DFT results

compound, system, theory, remark, "O 1s binding energy (referenced to the vacuum level of the adsorbate-free surface, calibrated to one measured line) [eV]", ΔE_B(O 1s) relative to the substrate line [eV]
a-SiO2 functionalized with OH at 4.1 groups/nm², "surface O atom (bonded to H and Si, and to B of the adsorbate; donating an H bond to O; 0.1 Å below the adsorbate-free surface's top heavy atom) beside intact adsorbed BH3, surface coverage 0.69 nm⁻²", HSE06 ΔSCF on r2SCAN+rVV10 geometries, "its lab check passed, but had no case like this; one small patch, and a learned potential made the glass; the surface is metastable, as it has a lower form; at best metastable, as a reacted form is lower", 539.13, 0.96